{"formula": "HfTi2Te6", "sg": "No. 162", "xc": "SCAN+rVV10", "D(E) averaged from about 0.2 eV below to about 0.2 eV above E_F [states/eV per atom]": 0.406}
{"formula": "BaAgP", "sg": "No. 194", "xc": "DFT-PBEsol", "ΔE_f [eV/atom]": -0.8}
{"formula": "ScCu3Ga2", "sg": "No. 194", "case": "substitutional Hf impurity at the Sc site, 1 in every 6 substituted", "xc": "PET-OMat-S (machine-learned potential)", "ΔE_sub [eV]": 0.4}
{"formula": "AsP", "case": "Ge substituting for As in a sheet, 12.5% Ge", "xc": "DFT (LDA)", "VBM depth below vacuum [eV]": 5.3}
{"formula": "(110) Ba4Bi2S surface", "sg": "No. 12", "case": "8.9-Å-thick slab", "xc": "HISS+SOC", "theoretical band gap E_g [eV]": 0.9}
{"formula": "NaCr3O8", "sg": "C2/m", "case": "P substituting for O (site 3 of 3), 1 in 24", "xc": "DFT (LDA)", "remark": "doubtful", "total spin moment m_s of the cell [μ_B]": 8, "maximum atom-resolved spin moment [μ_B]": 2.715}
{"formula": "ScPdP", "sg": "P-62m", "case": "(10-10) surface, 22.6 Å film", "xc": "hybrid DFT (HSE06)", "theoretical band gap E_g [eV]": 0.0}
{"formula": "ordered Mg0.5Cd0.25Zn0.25O", "sg": "No. 6", "xc": "hybrid DFT (HSE06)", "a [Å]": 5.799, "lattice constant b [Å]": 3.333, "c-axis length [Å]": 10.68}
{"formula": "(100) La2Pt2In surface", "sg": "No. 127", "case": "7.8-Å-thick slab", "xc": "DFT (r2SCAN)", "remark": "doubtful", "D(E) averaged from about 0.2 eV below to about 0.2 eV above E_F [states/eV per atom]": 0.674}
{"formula": "Mg13Ag2", "sg": "No. 2", "case": "substitutional In impurity at the Ag site, 1 in every 6 substituted", "xc": "OFR2", "D(E) averaged from about 0.4 eV below to about 0.4 eV above E_F [states/eV per atom]": 0.360}
{"formula": "(010) PbSnSTe surface", "sg": "No. 8", "case": "10.7-Å-thick slab", "xc": "r2SCAN+rVV10", "surface energy [J/m²]": 0.4}
{"formula": "ordered W0.25Mo0.75STe", "sg": "No. 8", "xc": "r2SCAN0", "theoretical width of the largest electronic gap close to E_F [eV]": 1.782, "theoretical E_gap (HOMO-LUMO) [eV]": 1.782}
{"formula": "Mg3Ta2TiOs6", "sg": "Cmmm", "xc": "LDA (VWN)", "D(E) averaged from about 0.4 eV below to about 0.4 eV above E_F [states/eV per atom]": 0.742}
{"formula": "V2Fe4Ni3Pt3", "sg": "I4/mmm", "xc": "DFT-PBEsol", "D(E) averaged from about 0.4 eV below to about 0.4 eV above E_F [states/eV per atom]": 0.861, "spin polarization ratio near the Fermi energy [%]": -8.70, "maximum atom-resolved spin moment [μ_B]": 2.632, "ΔE_mix vs. P4/mmm VFe2Pt3 and P4/mmm VFe2Ni3 [meV atom⁻¹]": -16.26}
{"formula": "ZrTe", "case": "substitutional Se impurity at the Te site in a sheet, 1 in every 18 substituted", "xc": "DFT (LDA)", "remark": "doubtful: it includes the strain energy of another functional's geometry", "ΔE_sub [eV]": -0.8}
{"formula": "K2PdTe2", "sg": "No. 71", "xc": "DFT (r2SCAN)", "remark": "doubtful", "orientationally averaged effective hole mass (harmonic average) [m_0]": 0.536}
{"formula": "(100) Hf8Al surface", "sg": "No. 139", "case": "9.4-Å-thick slab", "xc": "DFT (r2SCAN)", "nearest-neighbor distance averaged over all atoms [Å]": 2.988, "vertical distance between the film's topmost and bottommost nuclei [Å]": 7.622, "closest atom–atom distance [Å]": 2.907}
{"formula": "Sc10TaGe5", "sg": "Amm2", "case": "middle pair", "xc": "DFT (r2SCAN)", "D(E) averaged from about 0.4 eV below to about 0.4 eV above E_F [states/eV per atom]": 0.739}
{"formula": "Sc2GeTe4", "sg": "No. 2", "xc": "hybrid DFT (HSE06)", "theoretical band gap E_g [eV]": 0.8}
{"formula": "Ti2InN", "case": "(11-20) film, about 9 Å thick (on the ordered crystal's own axes), with Tl for the outermost In", "xc": "DFT-PBEsol", "D(E) averaged from about 0.2 eV below to about 0.2 eV above E_F [states/eV per atom]": 0.581}
{"formula": "Cr3Rh4", "sg": "No. 12", "xc": "DFT (r2SCAN)", "a [Å]": 8.373, "lattice constant b [Å]": 3.657, "c-axis length [Å]": 5.921, "density [g/cm³]": 10.49, "nearest-neighbor distance averaged over all atoms [Å]": 2.509, "cell angle beta (conventional cell) [degrees]": 97.62}
{"formula": "(110) orthorhombic Ti3Sn surface", "case": "15.0-Å-thick slab", "xc": "DFT (r2SCAN)", "D(E) averaged from about 0.2 eV below to about 0.2 eV above E_F [states/eV per atom]": 1.093}
{"formula": "AgCu4AuSn2", "sg": "Amm2", "case": "Zn substituting for Ag, 1 in 4", "xc": "hybrid DFT (HSE06)", "D(E) averaged from about 0.4 eV below to about 0.4 eV above E_F [states/eV per atom]": 0.210}
{"formula": "Nb2CrIr9", "sg": "No. 123", "case": "neutral Ir vacancy defect (site 4 of 4), supercell size: 48 atoms, reference: pure elements", "xc": "SevenNet-l3i5 (machine-learned potential)", "E_f [eV]": 2.5}
{"formula": "Ba2NiPd3P8", "sg": "No. 115", "xc": "PET-OMat-S (machine-learned potential)", "bulk modulus B_0 [GPa]": 92}
{"formula": "Sc2InF7", "sg": "No. 65", "case": "neutral F self-interstitial, supercell size: 30 atoms, reference: pure elements", "xc": "SevenNet-0 (machine-learned potential)", "E_f [eV]": -2.5}
{"formula": "SnPb3F12", "sg": "No. 123", "xc": "DFT-PBEsol", "orientationally averaged effective hole mass (harmonic average) [m_0]": 0.832, "ΔE_mix vs. Fm-3m SnF3 and Fm-3m PbF3 [meV atom⁻¹]": -100.5}
{"formula": "BaIn2Ga2", "sg": "No. 139", "xc": "DFT-PBEsol", "ΔE_f [eV/atom]": -0.4}
{"formula": "NbW3S6Te2", "sg": "No. 8", "case": "neutral S vacancy defect (site 3 of 6), 24 atoms/cell", "xc": "r2SCAN+D3(BJ)", "mean radial displacement of the defect's first coordination shell (positive outward) [Å]": -0.099, "displacement d_max of the most displaced host atom [Å]": 0.146}
{"formula": "ordered Cd0.5Hg0.5C2N2S2", "sg": "No. 82", "case": "substitutional P impurity at the S site, 12.5% P substitution", "xc": "vdW-DF2", "total spin moment m_s of the cell [μ_B]": 1, "maximum atom-resolved spin moment [μ_B]": 0.350}
{"formula": "Cs2WSBr5", "sg": "No. 107", "case": "substitutional N impurity at the S site, 1 in every 4 substituted", "xc": "DFT (r2SCAN)", "remark": "doubtful: the average over energy may be far from the value at the Fermi level itself, and can even change the other way", "D(E) averaged from about 0.4 eV below to about 0.4 eV above E_F [states/eV per atom]": 0.311}
{"formula": "Zr6GaO", "sg": "No. 148", "xc": "DFT-PBEsol", "theoretical band gap E_g [eV]": 0.0}